Crystal & Space group & System & Theory & Remark & Quadrupole coupling eQVzz/h of ²⁷Al [MHz] & Net spin on the atom (in its Voronoi cell) [electrons] \\
\hline
wurtzite AlN & - & Hᵢ–Ca_Al complex, charge -1, spin 1/2, about Cs symmetry, nucleus: Al with 4 N at 1.82 to 1.91 Å, 3.91 Å from the atom with the most spin, mean of 2 alike & r2SCAN on HSE06 geometries & this charge is never the stable one & -4.03 & 0.016 \\
alpha-Al2O3 & R-3c & Hf on Al's site next to Hf on Al's site, charge -1, spin 1/2, about Ci symmetry, nucleus: Al with 6 O at 1.84 to 2.00 Å, 2.91 Å from the atom with the most spin, mean of 2 alike & DD-PBE0 on HSE06 geometries & - & 2.76 & 0.003 \\